We ran r2SCAN meta-GGA on Sr2InO3F (P4/nmm, no. 129) and found that its electron effective mass is 0.37 m_e.
We ran GGA-PBEsol on Na3LaAc2Te6 (C2/m, no. 12) and found that its bulk modulus is 27 GPa.
When BaAuAs2 (Cmcm) is calculated with HSE06 hybrid DFT, the calculated band gap is 0.0 eV.
When c-BN (+3.6% uniaxial deformation along [111]) is calculated with HSE06 hybrid DFT, the calculated band gap is 5.7 eV. Experiment gives unstrained BN (cubic, F-43m) a band gap of 6.2 eV (indirect).
When Li2Be2PSb (P4mm, no. 99) (in the Li2Be2PAs lattice) is calculated with HSE06 hybrid DFT, the calculated smallest direct gap is 1.487 eV.
We ran HSE06 hybrid DFT on MoP2 (C2/m) and found that its density of states within about 0.2 eV of the Fermi level is 0.122 states/eV per atom, its shear modulus (Hill average) is 137.0 GPa, its Young's modulus (Hill average) is 335.8 GPa, its Poisson's ratio (Hill average) is 0.226, its longitudinal speed of sound in a polycrystal is 7.948 km/s and its transverse speed of sound in a polycrystal is 4.731 km/s.
We ran HSE06+D3(BJ) on LiSO3F (C2/m, no. 12) ((001)-plane biaxial strain: +0.75%) and found that its calculated smallest direct gap is 8.168 eV, its energy relative to the unstrained cell is 0.240 meV/atom and its mean in-plane stress, positive in tension is 0.415 GPa.
When CsK2Sb (Fm-3m, no. 225) ((001)-plane biaxial strain: -2%) is calculated with r2SCAN meta-GGA, the energy relative to the unstrained cell is 2.783 meV/atom and the mean in-plane stress, positive in tension is -0.538 GPa.